{"formula": "TS of the protolysis HfFI3(g) + HF(g) → HfF2I2(g) + HI(g)", "case": "along the singlet reaction coordinate", "xc": "ωB97X-D3(BJ)", "interatomic distance R(Hf-I) of the cleaving bond [Å]": 2.97, "MBO(Hf–I) for the breaking bond": 0.51, "interatomic distance R(H-F) of the cleaving bond [Å]": 1.27, "MBO(H–F) for the breaking bond": 0.30, "length of the forming Hf–F bond [Å]": 2.07, "Mayer bond order of the incipient Hf···F bond": 0.61}